Relaxed structures from a DFT study of the etch step (*Si)2(*SiH)Si• + CCl4(g) → (*Si)2(*SiH)SiCl + CCl3(g) (the dangling bond taking Cl from CCl4) on Si(100)-(2×1), with one H on each dimer atom

They can include metastable forms, forms that only their symmetry keeps from distorting, and reference structures, such as a clean host or a free molecule. Many lattices were held, and may come from another functional. Learned potentials proposed many of the starting structures, and made any amorphous part.

A slab (1 C, 4 Cl, 23 H and 56 Si atoms, net moment 1 μB), relaxed in r2SCAN+rVV10 with the first 32 atoms held:
84
Lattice="10.8715 0 0 0 10.8715 0 0 0 27.5" pbc="T T F"
H 0.806 0.806 6.005
H 6.239 0.804 6
H 1.912 1.912 6.005
H 7.35 1.914 6
H 3.524 3.524 6.005
H 8.957 3.522 6
H 4.63 4.63 6.005
H 10.068 4.632 6
H 0.804 6.239 6
H 6.242 6.242 6.005
H 7.348 7.348 6.005
H 1.914 7.35 6
H 3.522 8.957 6
H 8.959 8.959 6.005
H 4.632 10.068 6
H 10.066 10.066 6.005
Si 0 0 6.928
Si 5.436 0 6.928
Si 2.718 2.718 6.928
Si 8.154 2.718 6.928
Si 0 5.436 6.928
Si 5.436 5.436 6.928
Si 2.718 8.154 6.928
Si 8.154 8.154 6.928
Si 4.077 1.359 8.287
Si 9.513 1.359 8.287
Si 1.359 4.077 8.287
Si 6.795 4.077 8.287
Si 4.077 6.795 8.287
Si 9.513 6.795 8.287
Si 1.359 9.513 8.287
Si 6.795 9.513 8.287
Si 8.132 0.023 9.643
Si 5.461 2.693 9.641
Si 10.848 2.741 9.642
Si 8.175 5.413 9.641
Si 2.694 5.461 9.641
Si 0.022 8.132 9.642
Si 5.411 8.177 9.641
Si 2.741 10.849 9.641
Si 1.358 1.358 10.914
Si 4.079 4.079 10.909
Si 6.793 6.796 10.913
Si 9.514 9.513 10.917
Si 6.797 1.358 11.082
Si 9.51 4.077 11.079
Si 1.358 6.797 11.081
Si 4.076 9.514 11.08
Si 2.722 2.719 12.221
Si 5.438 5.431 12.228
Si 8.151 8.154 12.228
Si 0.005 10.869 12.234
Si 8.157 2.716 12.483
Si 10.865 5.441 12.476
Si 2.714 8.16 12.482
Si 5.438 10.867 12.48
Si 9.593 1.281 13.723
Si 4.004 1.436 13.711
Si 1.424 3.997 13.705
Si 6.723 4.153 13.722
Si 4.158 6.729 13.712
Si 9.432 6.874 13.72
Si 6.871 9.433 13.724
Si 1.283 9.59 13.734
Si 2.216 0.518 14.936
Si 0.508 2.214 14.942
Si 4.934 3.22 14.932
Si 3.228 4.922 14.897
Si 7.647 5.943 14.944
Si 5.942 7.645 14.947
Si 10.361 8.657 14.944
Si 8.662 10.363 14.94
H 2.616 0.174 16.331
H 0.135 2.598 16.333
H 5.278 2.867 16.34
H 8.028 5.565 16.336
H 5.555 8.022 16.338
H 10.722 8.267 16.334
H 8.284 10.742 16.333
Cl 2.679 5.452 16.836
Cl 2.202 9.008 18.242
C 1.689 7.626 19.103
Cl 0.008 7.408 19.297
Cl 2.701 7.059 20.352

A slab (1 C, 4 Cl, 23 H and 56 Si atoms, net moment 1 μB), relaxed in r2SCAN+rVV10 with the first 32 atoms held:
84
Lattice="10.8715 0 0 0 10.8715 0 0 0 27.5" pbc="T T F"
H 0.806 0.806 6.005
H 6.239 0.804 6
H 1.912 1.912 6.005
H 7.35 1.914 6
H 3.524 3.524 6.005
H 8.957 3.522 6
H 4.63 4.63 6.005
H 10.068 4.632 6
H 0.804 6.239 6
H 6.242 6.242 6.005
H 7.348 7.348 6.005
H 1.914 7.35 6
H 3.522 8.957 6
H 8.959 8.959 6.005
H 4.632 10.068 6
H 10.066 10.066 6.005
Si 0 0 6.928
Si 5.436 0 6.928
Si 2.718 2.718 6.928
Si 8.154 2.718 6.928
Si 0 5.436 6.928
Si 5.436 5.436 6.928
Si 2.718 8.154 6.928
Si 8.154 8.154 6.928
Si 4.077 1.359 8.287
Si 9.513 1.359 8.287
Si 1.359 4.077 8.287
Si 6.795 4.077 8.287
Si 4.077 6.795 8.287
Si 9.513 6.795 8.287
Si 1.359 9.513 8.287
Si 6.795 9.513 8.287
Si 8.129 0.023 9.642
Si 5.456 2.697 9.643
Si 10.849 2.742 9.641
Si 8.178 5.413 9.639
Si 2.694 5.459 9.643
Si 0.022 8.13 9.641
Si 5.414 8.176 9.642
Si 2.742 10.849 9.639
Si 1.358 1.358 10.911
Si 4.073 4.078 10.918
Si 6.799 6.796 10.913
Si 9.511 9.511 10.914
Si 6.794 1.361 11.081
Si 9.513 4.08 11.079
Si 1.356 6.794 11.082
Si 4.076 9.512 11.077
Si -0.001 0 12.221
Si 2.714 2.718 12.233
Si 5.437 5.436 12.227
Si 8.155 8.152 12.232
Si 8.156 2.722 12.476
Si 10.865 5.441 12.485
Si 2.711 8.159 12.477
Si 5.433 10.87 12.476
Si 9.59 1.285 13.709
Si 3.999 1.429 13.718
Si 1.418 3.998 13.723
Si 6.723 4.156 13.717
Si 4.154 6.733 13.709
Si 9.437 6.878 13.736
Si 6.868 9.439 13.716
Si 1.278 9.593 13.718
Si 2.21 0.504 14.937
Si 0.503 2.2 14.94
Si 4.934 3.22 14.926
Si 3.247 4.91 14.855
Si 7.64 5.946 14.941
Si 5.94 7.652 14.938
Si 10.355 8.684 14.94
Si 8.652 10.379 14.927
H 2.585 0.125 16.332
H 0.119 2.554 16.337
H 5.295 2.857 16.329
H 8.004 5.562 16.338
H 5.556 8.027 16.332
H 10.722 8.354 16.345
H 8.277 10.76 16.321
Cl 0.087 5.505 17.236
Cl 2.469 7.096 17.676
C 1.483 5.758 18.296
Cl 2.456 4.277 18.357
Cl 0.919 6.156 19.924

A slab (1 C, 4 Cl, 23 H and 56 Si atoms, net moment 1 μB), relaxed in r2SCAN+rVV10 with the first 32 atoms held:
84
Lattice="10.8715 0 0 0 10.8715 0 0 0 27.5" pbc="T T F"
H 0.806 0.806 6.005
H 6.239 0.804 6
H 1.912 1.912 6.005
H 7.35 1.914 6
H 3.524 3.524 6.005
H 8.957 3.522 6
H 4.63 4.63 6.005
H 10.068 4.632 6
H 0.804 6.239 6
H 6.242 6.242 6.005
H 7.348 7.348 6.005
H 1.914 7.35 6
H 3.522 8.957 6
H 8.959 8.959 6.005
H 4.632 10.068 6
H 10.066 10.066 6.005
Si 0 0 6.928
Si 5.436 0 6.928
Si 2.718 2.718 6.928
Si 8.154 2.718 6.928
Si 0 5.436 6.928
Si 5.436 5.436 6.928
Si 2.718 8.154 6.928
Si 8.154 8.154 6.928
Si 4.077 1.359 8.287
Si 9.513 1.359 8.287
Si 1.359 4.077 8.287
Si 6.795 4.077 8.287
Si 4.077 6.795 8.287
Si 9.513 6.795 8.287
Si 1.359 9.513 8.287
Si 6.795 9.513 8.287
Si 8.13 0.024 9.642
Si 5.456 2.697 9.643
Si 10.85 2.741 9.642
Si 8.178 5.412 9.639
Si 2.694 5.46 9.643
Si 0.023 8.13 9.642
Si 5.413 8.176 9.642
Si 2.742 10.847 9.639
Si 1.36 1.356 10.912
Si 4.074 4.079 10.919
Si 6.798 6.794 10.912
Si 9.513 9.512 10.913
Si 6.793 1.36 11.081
Si 9.514 4.079 11.078
Si 1.358 6.796 11.083
Si 4.074 9.51 11.079
Si 2.716 2.717 12.23
Si 5.437 5.437 12.23
Si 8.154 8.152 12.226
Si 0.001 10.87 12.226
Si 8.156 2.723 12.475
Si 10.867 5.441 12.484
Si 2.712 8.158 12.484
Si 5.431 10.869 12.475
Si 9.589 1.286 13.709
Si 3.999 1.429 13.717
Si 1.423 4 13.719
Si 6.724 4.155 13.717
Si 4.154 6.729 13.718
Si 9.434 6.877 13.728
Si 6.867 9.436 13.711
Si 1.276 9.591 13.728
Si 2.209 0.509 14.939
Si 0.501 2.207 14.938
Si 4.938 3.216 14.928
Si 3.248 4.905 14.869
Si 7.644 5.944 14.94
Si 5.945 7.651 14.939
Si 10.344 8.681 14.939
Si 8.647 10.379 14.924
H 2.591 0.138 16.335
H 0.117 2.573 16.333
H 5.306 2.847 16.327
H 8.016 5.563 16.335
H 5.577 8.035 16.333
H 10.684 8.338 16.347
H 8.271 10.757 16.319
Cl 0.516 5.56 17.378
Cl 2.567 7.617 17.37
C 1.831 6.304 18.309
Cl 3.059 5.08 18.671
Cl 1.182 6.958 19.819
